DFT results

HSE06 predicts that BeSnAsP [Cc] has a theoretical lowest direct bandgap of 1.55 eV and a theoretical SOC-corrected band gap of 1.33 eV.

HSE06 predicts that Y3TaO7 [C2221] has a theoretical lowest direct bandgap of 5.43 eV and a theoretical SOC-corrected band gap of 5.13 eV.

r2SCAN predicts that NaNiSbO₄ [Imma] has a theoretical lowest direct bandgap of 1.63 eV.

HSE06 predicts that sodium selenite (Na₂SeO₃) [P2₁/c] has a theoretical lowest direct bandgap of 5.75 eV and a theoretical SOC-corrected band gap of 5.68 eV.